DFT results

| Formula | Case | Method | Remark | Result |
|---|---|---|---|---|
| an isolated pair of neutral Se and Os atoms | lowest electronic state found, head-on collision, by centre-of-mass energy | scalar-relativistic MP2 | not checked against measurements | distance of closest approach (at 300 eV) 0.917 Å; distance of closest approach (at 1000 eV) 0.679 Å; distance of closest approach (at 3000 eV) 0.503 Å |
| two-atom system of uncharged Sc and Zr in free space | lowest electronic state found, head-on collision, by centre-of-mass energy | scalar-relativistic PBE0 | not checked against measurements | distance of closest approach (at 1 eV) 1.798 Å; distance of closest approach (at 3 eV) 1.699 Å; distance of closest approach (at 10 eV) 1.527 Å; distance of closest approach (at 30 eV) 1.313 Å; distance of closest approach (at 100 eV) 1.046 Å; distance of closest approach (at 300 eV) 0.810 Å |
| two-atom system of uncharged Ne and Te in free space | lowest electronic state found, head-on collision, by centre-of-mass energy | scalar-relativistic PBE0 | not checked against measurements | distance of closest approach (at 1000 eV) 0.502 Å; distance of closest approach (at 3000 eV) 0.3332 Å |
| two-atom system of uncharged Sn and La in free space | lowest electronic state found, head-on collision, by centre-of-mass energy | scalar-relativistic ωB97M-V | not checked against measurements | distance of closest approach (at 1000 eV) 0.740 Å; distance of closest approach (at 3000 eV) 0.534 Å |
| two-atom system of uncharged Ar and Sr in free space | lowest electronic state found, head-on collision, by centre-of-mass energy | scalar-relativistic r2SCAN | not checked against measurements | distance of closest approach (at 1 eV) 2.466 Å; distance of closest approach (at 3 eV) 2.129 Å; distance of closest approach (at 10 eV) 1.778 Å; distance of closest approach (at 30 eV) 1.448 Å; distance of closest approach (at 100 eV) 1.090 Å; distance of closest approach (at 300 eV) 0.808 Å |
| an isolated pair of neutral Rh and Ir atoms | lowest electronic state found, head-on collision, by centre-of-mass energy | scalar-relativistic ωB97M-V | not checked against measurements; lacks spin-orbit coupling, which matters here | distance of closest approach (at 1 eV) 1.805 Å; distance of closest approach (at 3 eV) 1.732 Å; distance of closest approach (at 10 eV) 1.595 Å; distance of closest approach (at 30 eV) 1.409 Å; distance of closest approach (at 100 eV) 1.177 Å |
| two-atom system of uncharged Pb and Bi in free space | lowest electronic state found, head-on collision, by centre-of-mass energy | scalar-relativistic LDA | not checked against measurements; lacks spin-orbit coupling, which matters here | distance of closest approach (at 1 eV) 2.080 Å; distance of closest approach (at 3 eV) 2.000 Å; distance of closest approach (at 10 eV) 1.832 Å; distance of closest approach (at 30 eV) 1.613 Å; distance of closest approach (at 100 eV) 1.339 Å |
| two-atom system of uncharged Ne and Kr in free space | lowest electronic state found, head-on collision, by centre-of-mass energy | scalar-relativistic MP2 | the same calculation in r2SCAN missed its lab check on noble gases' repulsion below 80 eV | distance of closest approach (at 1000 eV) 0.4517 Å; distance of closest approach (at 3000 eV) 0.2956 Å |
| two-atom system of uncharged Sc and Cr in free space | lowest electronic state found, head-on collision, by centre-of-mass energy | scalar-relativistic PBE0 | not checked against measurements | distance of closest approach (at 1000 eV) 0.4942 Å; distance of closest approach (at 3000 eV) 0.3308 Å |
| two-atom system of uncharged In and Ba in free space | lowest electronic state found, head-on collision, by centre-of-mass energy | scalar-relativistic LDA | not checked against measurements | distance of closest approach (at 1 eV) 2.388 Å; distance of closest approach (at 3 eV) 2.199 Å; distance of closest approach (at 10 eV) 1.902 Å; distance of closest approach (at 30 eV) 1.600 Å; distance of closest approach (at 100 eV) 1.267 Å; distance of closest approach (at 300 eV) 0.999 Å |
| two-atom system of uncharged Cl and Br in free space | lowest electronic state found, head-on collision, by centre-of-mass energy | scalar-relativistic LDA | not checked against measurements | distance of closest approach (at 1000 eV) 0.525 Å; distance of closest approach (at 3000 eV) 0.3497 Å |
| an isolated pair of neutral Sn and Ba atoms | lowest electronic state found, head-on collision, by centre-of-mass energy | scalar-relativistic Hartree-Fock | not checked against measurements | distance of closest approach (at 1 eV) 2.575 Å; distance of closest approach (at 3 eV) 2.375 Å; distance of closest approach (at 10 eV) 1.990 Å; distance of closest approach (at 30 eV) 1.661 Å; distance of closest approach (at 100 eV) 1.306 Å; distance of closest approach (at 300 eV) 1.019 Å |
| an isolated pair of neutral N and Pd atoms | lowest electronic state found, head-on collision, by centre-of-mass energy | scalar-relativistic Hartree-Fock | not checked against measurements | distance of closest approach (at 3000 eV) 0.2793 Å |
| two-atom system of uncharged Ge and Ir in free space | lowest electronic state found, head-on collision, by centre-of-mass energy | scalar-relativistic LDA | not checked against measurements; lacks spin-orbit coupling, which matters here | distance of closest approach (at 1 eV) 1.662 Å; distance of closest approach (at 3 eV) 1.620 Å; distance of closest approach (at 10 eV) 1.515 Å; distance of closest approach (at 30 eV) 1.353 Å; distance of closest approach (at 100 eV) 1.124 Å |
| two-atom system of uncharged Se and Ag in free space | lowest electronic state found, head-on collision, by centre-of-mass energy | scalar-relativistic CCSD(T) | not checked against measurements | distance of closest approach (at 1000 eV) 0.647 Å; distance of closest approach (at 3000 eV) 0.4631 Å |
| two-atom system of uncharged H and Rb in free space | lowest electronic state found, head-on collision, by centre-of-mass energy | scalar-relativistic PBE0 | not checked against measurements | distance of closest approach (at 1 eV) 1.515 Å; distance of closest approach (at 3 eV) 1.346 Å; distance of closest approach (at 10 eV) 1.050 Å; distance of closest approach (at 30 eV) 0.762 Å; distance of closest approach (at 100 eV) 0.507 Å; distance of closest approach (at 300 eV) 0.3133 Å |